DFT results

We ran DFT (r2SCAN) on CaGe(BO3)2 in R-3 and found that its average volume per atom is 10.0 A^3/atom.